Calculated properties

The reaction N-Zr(NMe2)3* + N2H4 → N-Zr(NMe2)2(NHNH2)* + HNMe2 (co-reactant's ligand exchange; following N-H* + Zr(NMe2)4 → N-Zr(NMe2)3* + HNMe2; the grafted Zr is bonded to one NH and one NH2 of the surface) on β-Si₃N₄(0001) functionalized with 6.0 NH₂ and 6.0 NH per square nanometer (computational cell spanning 1.50 nm^2) was studied in HSE06-D3(BJ)//r2SCAN+rVV10 with a ωB97M-V cluster correction (remark: not checked against measurements), where its final-state energy with the by-product desorbed, referenced to the isolated reactants equals -0.15 eV, its reaction energy from isolated reactants to adsorbed products (before desorption) equals -0.19 eV and its energy change on desorption of the product molecule (adsorbed → gas) equals 0.04 eV.
Within rev-vdW-DF2, HCO* on tmm-precovered Ru(0001) (2.9 tmm/nm²) (1.02 nm² cell, tmm: trimethylenemethane) (remark: an adsorbed state may be short-lived) is found to have a shortest adsorbate-to-substrate C–Ru bond distance of 2.05 Å, a shortest adsorbate-to-substrate O–Ru bond distance of 2.08 Å, a d(C–H) in the adsorbate of 1.11 Å and a d(C–O) in the adsorbate of 1.32 Å.
Cd substituting for Ti at the unstable stacking fault for 1/3[1̄21̄0] slip on (101̄0) in titanium (P6₃/mmc) was studied in RPBE on r2SCAN geometries (remark: not checked against measurements), where its E_seg at the site nearest the fault plane, negative for binding equals -0.110 eV and its E_seg at the most stable site near the fault, negative for binding equals -0.196 eV.
Within rev-vdW-DF2, Cu_2 on unpassivated Si(100) p(2×2) (buckled-dimer reconstruction) (minimum-energy configuration found, non-reacted with the surface) (remark: the same calculation in r2SCAN+rVV10 missed its lab check; may include a change of the surface itself; an atom lies within the surface; includes the cost of raising sunken adatoms to the surface; the intact adatom is only metastable) is found to have an energy gain per atom on clustering of isolated adatoms (positive if clustering is favourable) of 0.05 eV and an adatom detachment energy (one atom, final state an isolated adatom) of 0.10 eV.
Within PBEsol on rescaled r2SCAN geometries, carbon at an interstitial site (Cᵢ) in iridium oxide (P4₂/mnm) (secondary low-energy C kick-out site at O, 1-fold O coordination, off-site O relaxation, 0.46 Å from nearest ideal O site) (remark: not checked against measurements) is found to have a ΔE vs. r2SCAN ground-state site (C coordinated by 1 O, off-site host O), excl. ZPE of 0.33 eV.
Titanium at an interstitial site (Tiᵢ) in tellurantimony (antimony telluride) was studied in HSE (remark: an unsure finite-size correction; a lower state may be missing; spin-orbit coupling matters here, and is left out; less sure for a partly filled d or f shell; a charge may not be stable; this method missed its lab check), where its transition level ε(3+/2+) measured from the VBM equals 0.18 eV.
Cleavage along the (110) plane of titanium disilicide (Cmcm) (C49 structure, a < c < b) was studied in r²SCAN (remark: this method missed its lab check; r2SCAN probably overstates the clean faces' magnetism; leaves out plastic flow and lattice trapping), where its Griffith K_Ic for the least tough crack-front direction equals 1.02 MPa m^0.5 and its Griffith K_Ic for the toughest crack-front direction equals 1.07 MPa m^0.5.
the first intermediate in the aqueous cleavage of the Si-Si bond of SiH(OH)2-SiH3 (a cluster model of silicon) by HF2⁻ with NH4⁺ (3 further explicit waters, etchant at 1 mol/L, its parts already together, associative path; at this point: adduct) was studied in B3LYP-D4/C-PCM, where its Si–Si distance to the leaving group equals 2.362 Å, its silicon–fluorine distance in the new bond equals 1.791 Å and its entering group–reaction centre–leaving group bond angle equals 87 deg.
Within HSE06 on r2SCAN geometries, carbon-doped InAlP₂ (P-4m2) with [C_In] = 1.4×10²¹ cm⁻³ (12.5% of that sublattice) (ordered alloy host, neutral periodic dopants, undoped r2SCAN lattice kept, Wyckoff site symmetry m, no SOC) (remark: not checked against measurements; another form is close in energy, and other methods may prefer it) is found to have a calculated average energy above E_v of the dopant-induced gap band in the minority-spin channel of 1.71 eV, a calculated E_min − E_V for the minority-spin impurity band in the band gap of 1.38 eV, a calculated E_top − E_VBM of the minority-spin in-gap impurity band of 1.80 eV, an electron filling of the in-gap impurity band (minority spin) of 0.0 %, a C character of the minority-spin in-gap impurity band of 33 % and a contribution from the neighbours of C to the impurity band in the band gap (minority spin) of 20 %.
Within HSE, F on O's site next to Y on Al's site in α-Al2O3 (R-3c) (in its lowest form at each charge) (remark: not checked against measurements) is found to have a lowest principal value of the force dipole tensor at defect charge q = -1, Fermi level at the top of the valence band (positive when it dilates the crystal) of 13.0 eV, an intermediate principal value of the elastic dipole tensor (positive = expansive) for charge state -1, Fermi level at the VBM of 34.4 eV and a largest elastic dipole eigenvalue at charge -1, Fermi energy at the valence-band maximum (positive if the lattice expands) of 44.5 eV.
Within r2SCAN+rVV10 with HSE06 band edges, gold on the antimony site (Au_Sb) in orthorhombic antimony trisulfide (4c Wyckoff site, 6 S neighbors, mean distance 2.84 Å) (remark: a further charge may be stable) is found to have a q_min (lowest stable charge state) of -2 e.
the elementary step Al(C₂H₅)₂(acac)(ads) → Al(C₂H₅)₂(ads) + acac(ads) on Ni₂Al₃(101̄1) with Al termination (acac: acetylacetonate) was studied in rev-vdW-DF2 (remark: this method puts whole depositions too far uphill), where its ΔE_rxn (species adsorbed separately) equals 0.44 eV.
An O atom (bonded to 3 In and 1 Zn; 3.72 Å from the defect) at an O vacancy (charge +2; the missing O was bonded to 3 In; nearest metals In at 2.1 Å, In at 2.5 Å, In at 2.8 Å, Zn at 3.0 Å and Zn at 3.3 Å) in a-In-Zn-O (cation ratio In:Zn = 2:1) was studied in LAK on r2SCAN geometries (remark: such values missed their lab check; a learned potential made the glass; includes a lasting rearrangement of the glass), where its electric quadrupole coupling constant C_Q of the O-17 nucleus equals 3.11 MHz.
Hydrogen at an interstitial site complexed with lithium on the gallium site (Hᵢ–Li_Ga) in β-gallium oxide (C2/m) (charge 0, spin 1/2, on the Ga site with 4 O at a mean 1.84 Å, about C1 symmetry, nucleus: Li with 4 O at 1.79 to 2.01 Å, part of the defect, 1.9 Å from the atom with the most spin) was studied in PBEsol on HSE06 geometries (remark: the sign means little, as η is near 1), where its quadrupole coupling constant χ(⁷Li) equals 0.17 MHz.
the gas-phase protolysis Pt(CH3)(cod)(OH) + H2O → Pt(cod)(OH)2 + CH4 (cod: 1,5-cyclooctadiene) was studied in transition-state theory with Eckart tunneling on ωB97M-V//ωB97X-D3(BJ) (remark: this method missed its lab check on rates), where its log10 of the per-collision reaction probability at 100 °C in the high-pressure limit equals -27.9, its log10 of the per-collision reaction probability at 200 °C in the high-pressure limit equals -23.2, its log10 of the per-collision reaction probability at 300 °C in the high-pressure limit equals -20.0 and its log10 of the per-collision reaction probability at 400 °C in the high-pressure limit equals -17.7.
Within PBEsol on r2SCAN geometries, vacancy-assisted calcium migration in dititanium nitride (P4₂/mnm) (substitutional on the Ti site, paired with V_Ti) (remark: the same calculation in r2SCAN missed its lab check) is found to have an extrinsic diffusion activation energy (fixed vacancy concentration) of 2.06 eV.
Within r2SCAN+rVV10, the etch step (*Ge)GeBr3 + HBr(g) → *GeH + GeBr4(g) (HBr breaking the last Ge-Ge back bond; once the site has reacted with 2 HBr) on Br/Ge(100)-(2×1) with Br-Ge-Ge-Br dimers (lateral cell size: 1.28 nm²) (remark: includes the strain of a crowded layer; the saddle covers only a later part of the step) is found to have a difference in outward supercell dipole between the transition state and the starting surface (TS minus surface) of 0.15 e Å, a Hirshfeld charge of the reacting Br in the TS of -0.16 e and a Hirshfeld charge of the reacting H in the TS of -0.02 e.
Tin on the hafnium site complexed with tin on the hafnium site (Sn_Hf–Sn_Hf) in monoclinic hafnium oxide (P2₁/c) (charge -1, spin 1/2, about C1 symmetry, nucleus: Hf with 7 O at 2.06 to 2.24 Å, 4.0 Å from the atom with the most spin) was studied in PBEsol on HSE06 geometries (remark: this charge is never the stable one; the isotropic part lacks core polarization), where its ¹⁷⁷Hf Fermi contact hyperfine interaction equals 10.9 MHz and its ¹⁷⁷Hf anisotropic hyperfine parameter b (A∥ = a + 2b) equals 0.96 MHz.
Antisite silicon on the carbon sublattice complexed with fluorine on the carbon site (Si_C–F_C) in 4H-silicon carbide (P6₃mc) (4H polytype, charge -1, C1 symmetry, atom: the defect's F, with 1 Si as neighbours) was studied in HSE06 at r2SCAN's lattice (remark: the structure may be metastable in r2SCAN), where its Einstein frequency along the stiffest axis (all other atoms fixed) equals 716 cm⁻¹.
a free-standing (011) film of 8 cation layers cut from polar orthorhombic (Pca21) Hf0.5Zr0.5O2 (polar axis c, Hf and Zr in alternate planes, with 3 H2O taken up on each face and 1 × (H⁺ taken off on the positive face and H⁺ added on the negative face) per 37 Å² cell) was studied in r2SCAN+rVV10 (remark: not checked against measurements; the bare film is only metastable; some molecules are loosely bound and turn easily; sensitive to the arrangement of H), where its ionisation energy minus that of the adsorbate-free film (taken from the bulk valence band edge, mean of both sides) equals 0.12 eV.
Within GGA-PBEsol, a Sb adatom on Pd(111) is found to have a nearest Pd neighbor distance at the minimum-energy binding site of 2.51 Å, an adatom height at the lowest-energy site, relative to the outermost atom of the clean surface of 1.92 Å, a net Bader charge at the lowest-energy adsorption site of 0.62 e, an absolute Hirshfeld spin moment of the adatom at its most stable site of 0.00 μB and a hcp-hollow energy minus fcc-hollow energy of -0.025 eV.
Within transition-state theory on PBEsol, one Sn adatom at the triangular-microfaceted B step of the Pt(111) surface (remark: the same calculation in r2SCAN+rVV10 missed its lab check on barriers) is found to have a jump rate per path over the step edge to the lower terrace at 25 °C of 76000 s⁻¹, a jump rate per path over the step edge to the lower terrace at 100 °C of 2.2e+06 s⁻¹, a jump rate per path over the step edge to the lower terrace at 250 °C of 1e+08 s⁻¹ and a jump rate per path over the step edge to the lower terrace at 400 °C of 8.7e+08 s⁻¹.
A Mo atom (in C6MoO5; bonded to 6 C) of reacted Mo(CO)6 (split into C6MoO5 (on Al) and O (on Al)) on clean Al(111) surface (surface concentration Γ = 0.91 nm⁻²) was studied in PBEsol ΔSCF on r2SCAN+rVV10 geometries (remark: not checked against measurements; other products may be lower; less sure for a transition metal in a compound), where its vacuum-referenced Mo 3d5/2 binding-energy shift from Mo bonded to 6 C in gas-phase molybdenum hexacarbonyl (using the adsorbate-free surface's work function) equals -2.75 eV.
Within PBEsol ΔSCF on r2SCAN+rVV10 geometries, a surface S atom (bonded to H and 3 Zn; donating an H bond to Br; 0.2 Å below the adsorbate-free surface's top heavy atom) beside reacted HBr (split into Br (on Zn) and H (on S)) on bare zinc-blende ZnS(110) (coverage 0.82 per nm²) (remark: its lab check passed, but had no case like this; other products may be lower) is found to have a S 2p3/2 binding energy (referenced to the vacuum level of the adsorbate-free surface, calibrated to one measured line) of 168.09 eV and a ΔE_B(S 2p3/2) relative to the substrate line of 0.92 eV.
NH₂NH(ads) on CO-precovered Mo(321) with a CO areal density of 9.0 × 10^14 cm⁻² (periodic surface cell of 1.11 square nanometres) was studied in r2SCAN+rVV10//rev-vdW-DF2 (remark: the same calculation in rev-vdW-DF2 missed its lab check on clean surfaces; the layer rearranges into a higher form than its reference, and a lower one may exist; the layer has a lower arrangement that the search missed; the search may have missed a lower arrangement of the layer), where its reaction energy of formation from gaseous NH₃ and gaseous H₂ equals -0.19 eV and its shift in adsorption energy vs. the clean surface (positive if weaker) equals 0.16 eV.
Within ωB97M-V//ωB97X-D3(BJ), the gas-phase proton-transfer reaction Al(CH₃)(NH₂)₂ + NH₃ → Al(NH₂)₃ + CH₄ is found to have an enthalpy of reaction at 298 K of -81.7 kJ mol⁻¹, a Gibbs free energy of reaction at 100 °C and 1 bar of -73.7 kJ mol⁻¹, a Gibbs free energy of reaction at 200 °C and 1 bar of -71.7 kJ mol⁻¹, a Gibbs free energy of reaction at 300 °C and 1 bar of -69.7 kJ mol⁻¹ and a Gibbs free energy of reaction at 400 °C and 1 bar of -67.7 kJ mol⁻¹.
Within RPBE//rev-vdW-DF2, the reaction SiH2Cl2* → SiHCl2* + H* on Si-terminated NbSi2(10-12) precovered with 7.8 CH3O per nm² (1.53 nm² cell) (remark: the saddle has no imaginary mode on a rigid slab; the surface itself rearranges; the layer rearranges into a higher form than its reference, and a lower one may exist) is found to have an E_a,app (from the gas-phase reactant) of 2.90 eV.
Within optB86b-vdW, a two-layer SnSSe on ZrSe₂ heterostructure in the AbC AcB stacking, with Se-Sn-S sequence from the bottom in the top layer (stacking order: bottom → top, anions: uppercase, in-plane lattices: strained to match) (remark: not checked against measurements) is found to have an electrostatic potential step Δφ across the slab (vacuum above minus below) of -244.7 mV, an interlayer shear mode frequency in the rigid-layer approximation of 17.0 cm⁻¹ and an ω_LBM (rigid layers) of 31.8 cm⁻¹.
the gas-phase silylation Ni(tmeda)Cl2 + SiH4 → Ni(tmeda)(SiH3)Cl + HCl (tmeda: tetramethylethylenediamine) was studied in r2SCAN-D4//ωB97X-D3(BJ) (remark: not checked against measurements), where its activation enthalpy ΔH‡ at 298 K for the triplet pathway from isolated reactants equals 125.7 kJ mol⁻¹.
Within HSE06 on r2SCAN geometries, a Ga atom (bonded to 4 O; 3.37 Å from the defect) at an O vacancy (charge +2; the missing O was bonded to 1 In, 1 Ga and 2 Zn; nearest metals Zn at 2.1 Å, Zn at 2.3 Å, Ga at 2.3 Å, In at 2.6 Å and Ga at 2.9 Å) in amorphous In-Ga-Zn oxide (In:Ga:Zn = 1:1:4) (remark: such values missed their lab check; a learned potential made the glass) is found to have a C_Q (e²qQ/h) of ⁷¹Ga of 14.8 MHz.
The ligand transfer F* + HCOOH → HCOO* + HF, which hands HCOO to a top In atom (originally bonded to 3 O and 3 F) on fluorinated (111) facet of bixbyite In₂O₃ carrying 3.4 F per square nanometre (in-plane supercell area: 1.78 nm2) was studied in ωB97M-V//r2SCAN+rVV10 (remark: not checked against measurements; the reagent may bind far more strongly at the surface's O), where its E_ads of the reactant prior to reaction (more negative = stronger binding) equals -0.96 eV.
Within r2SCAN+rVV10, a wurtzite Al₀.₆₇Sc₀.₃₃N(0001) film sandwiched between two Mo(110) electrodes under short-circuit boundary conditions (8 cation planes thick, ordered alloy with zigzag chains of the rarer cation, bcc Mo strained to fit the film, abrupt single-domain model, with 1/3 N removed and 1/3 O added for each outermost cation at its top interface) (remark: not checked against measurements) is found to have a Φ_Bn(P↑) − Φ_Bn(P↓), averaged over both interfaces of -0.31 eV, a ΔE (P_up state minus P_down state) of -0.23 J/m^2 and a bias V_TE on the top electrode for degenerate ±P states (linear approximation) of 0.11 V.